Calculated properties

- Nb2RuAl3 (space group #194), (10-10) facet, 13.4 Å thick layer: HSE06 work function 4.09 eV
- PtPd5GeSi2 (space group #38), (010) facet, 11.2 Å thick layer: HSE06 work function 4.57 eV
- HfZrTi2As2 (space group #107), (100) facet, 7.5 Å thick layer: r2SCAN work function 3.78 eV
- Zr6PdSe2 (space group P-62m), (10-10) surface, 12.9 Å film: HISS work function 3.73 eV